MACE-MPA-0 (machine-learned potential) gives Co2PtNi3 (R-3m) an incompressibility of 213 GPa. DFT-PBEsol predicts that rhombohedral AgIn4Pt2 (R-3m, No. 166) has an incompressibility of 91 GPa. v2-sregTM gives tetragonal AsMnPd5 (P4/mmm, No. 123) ((001) biaxial strain, ε = -2%) (remark: not the ground state) a total magnetic moment per atom of 0.00 Bohr magnetons per atom. DFT-PBEsol gives monoclinic lanthanum monosilicate (La2SiO5) (C2/c, No. 15) ((001) biaxial strain, ε = +1.5%) a calculated band gap of 4.05 eV. Measurements on La2SiO5 (P21/c) find an optical gap of 4.94 eV (undoped, indirect Tauc plot, diffuse reflectance).